Computed values

Q: What does LAK on r2SCAN geometries give for an O atom (bonded to 1 In and 2 Ga; 2.97 Å from the defect) at interstitial H (charge -1; as a hydroxyl; nearest metals Ga at 2.4 Å, Ga at 2.4 Å, Zn at 2.5 Å, In at 3.1 Å and In at 3.2 Å) in amorphous InGaZnO$_{4}$ quenched at 3 K/ps (remark: such values missed their lab check; a learned potential made the glass; metals trap two of the electrons, and in HSE06 such forms are almost never as stable as charge +1; includes a lasting rearrangement of the glass)?
A: The quadrupole coupling C_Q of ¹⁷O is 5.61 MHz.